DFT results

| crystal | case | functional | remark | result |
|---|---|---|---|---|
| isolated slab with 6 metal-atom layers built from bulk P21/c HfO$_2$ in the (001) orientation | with 4 H2O taken up on each face per 26 Å² cell | r2SCAN+rVV10 | not checked against measurements; some molecules are loosely bound and turn easily; sensitive to the arrangement of H; the k-mesh can miss a band edge | energy from the valence band maximum to the vacuum level (average of both surfaces) 6.79 eV; electron affinity E$_{vac}$ − E$_C$ (avg. of both sides) 2.13 eV; calculated bandgap energy (counting any surface states) 4.67 eV |
| substrate-free Hf$_{0.5}$Zr$_{0.5}$O$_2$ film 6 cation layers thick, cut parallel to the (101) plane of the tetragonal P42/nmc crystal | indexed on a 3.6 × 3.6 × 5.2 Å cell, Hf and Zr in alternate planes, bare, doped with 2 N for O and 1 O vacancy per 45 Å² cell, dopants in the middle layers | one-shot HSE06 on r2SCAN+rVV10 orbitals and geometries | not checked against measurements; the doped film is only metastable; the k-mesh can miss a band edge | ionisation energy on the higher-vacuum-level side 7.38 eV; lower of the two faces' vacuum levels minus the valence band edge energy 6.88 eV; electron affinity E$_{ea}$ of the termination with the higher vacuum energy 2.66 eV; electron affinity of the surface with the lower vacuum level 2.17 eV; calculated bandgap energy (counting any surface states) 4.72 eV |
| substrate-free ZrO$_2$ film 7 cation layers thick, cut parallel to the (100) plane of the tetragonal P42/nmc crystal | indexed on a 3.6 × 3.6 × 5.2 Å cell, bare | r2SCAN+rVV10 | the same calculation in HSE06 missed its lab check; the k-mesh can miss a band edge | ionisation potential from the bulk valence band maximum averaged over the two faces 6.13 eV |